Calculated properties

dried amorphous SiO2, with strained, exposed Si and 1.4 free OH per nm², O atom (bonded to C and Si, and to Si of the surface) of intact adsorbed Si(OEt)4, coverage 0.69 per nm²; r2SCAN ΔSCF on r2SCAN+rVV10 geometries (remark: not checked against measurements; one small patch, and a learned potential made the glass; the surface is metastable, as it has a lower form; at best metastable, as a reacted form is lower); O 1s XPS chemical shift with respect to gaseous tetraethyl orthosilicate (O bonded to C and Si): 2.28 eV; initial-state part of the O 1s shift (relative to O bonded to C and Si in gaseous Si(OEt)4): 3.27 eV; final-state (screening) part of the O 1s shift (relative to O bonded to C and Si in gaseous Si(OEt)4): -0.99 eV
gallium zinc oxide (amorphous, 1 Ga per 5 Zn), O atom (bonded to 4 Zn; 3.67 Å from the defect) at an O vacancy (charge +2; the missing O was bonded to 1 Ga and 2 Zn; nearest metals Ga at 1.8 Å, Zn at 2.1 Å, Zn at 2.5 Å, Zn at 3.2 Å and Zn at 3.6 Å); HSE06 on r2SCAN geometries (remark: such values missed their lab check; a learned potential made the glass); ¹⁷O quadrupolar coupling constant C_Q: 1.58 MHz
SiH2(CH3)2* dissociation to SiH(CH3)2* + H* at the (0001) surface of cobalt; harmonic transition-state theory on optB88-vdW//rev-vdW-DF2 (remark: the same calculation in rev-vdW-DF2 missed its lab check on barriers; it probably has a faster way to split; no saddle was found on the path; further bonds break past the saddle); log10 of the forward rate constant in s⁻¹ at 200 °C: 13.0; log10 of the forward rate constant in s⁻¹ at 300 °C: 13.1; log10 of the forward rate constant in s⁻¹ at 400 °C: 13.1; common logarithm of the rate constant of the back reaction in s⁻¹ per site, at 300 °C and unit coverages: 1.2; log10 of the reaction probability per gas-surface collision at 300 °C: 0.0
aqueous cleavage of the Ge-Ge bond of Ge(OGeH3)3-GeH3 (a cluster model of germanium under its native oxide) by F⁻, 3 further explicit waters, etchant at 1 mol/L, associative path; PBE0-D3(BJ)/SMD//B3LYP-D4 (remark: this method missed its lab check; the change with temperature is unreliable; rough, as its top isn't a saddle; ωB97M-V's barriers for Ge and SiGe are far above those from measured etch rates); log₁₀(k_TST/s⁻¹) per bond (80 °C, [etchant] = 1 M): -9.6
second transition state in the aqueous cleavage of the Si-O bond of Si-OH at a corner of the cube Si8O12, whose other corners bear H (a cluster model of SiO2) by OH⁻, 3 further explicit waters, etchant at 1 mol/L, associative path; at this point: Si-O breaks and H transfer; ωB97M-V/SMD//B3LYP-D4; Si(central)–O(leaving) Wiberg index: 0.19; intrinsic atomic orbital (IAO) charge on the Si center: 1.91 e; q_IAO(leaving O): -0.91 e
c-Si, gold–indium complex (Au_Si–In_Si), charge 0, spin 1, about C3v symmetry, nucleus: Si with 4 Si at 2.35 to 2.36 Å, 7.73 Å from the atom with the most spin, mean of 6 alike; r2SCAN on HSE06 geometries (remark: the ground state is unsure); Voronoi spin population of the atom: 0.013 electrons
Al vacancy near the interface of Si3N4 on polar Al0.25Ga0.75N surfaces, 3.2 Å into the Al0.25Ga0.75N from interface 1, the metal face, (0001), of Al0.25Ga0.75N against Si3N4, at a site bonded to 4 N; HISS (remark: one site in one model; a nearby site is lower; a lower state of another sort isn't counted; the defect moves or rebonds away from this site; the same calculation in HSE06 missed its lab check); defect transition level (-2/-3) above EV of Al0.25Ga0.75N: 2.78 eV
β-N4Si3, carbon–germanium complex (C_Si–Ge_Si), net spin 1 μB at charge +1 and 0 μB at charge 0, in a metastable form at charge 0; HSE06 hybrid DFT (remark: one vibration describes it poorly; such values missed their lab check); effective vibrational energy ħΩ of the charge +1 state along the +1/0 configuration coordinate: 40 meV; Huang-Rhys parameter for charge state 0, from the relaxed geometry of charge state +1: 21; effective vibrational energy ħΩ of the charge 0 state along the +1/0 configuration coordinate: 70 meV; FWHM at 0 K of the luminescence from electron capture by a centre of charge +1: 0.44 eV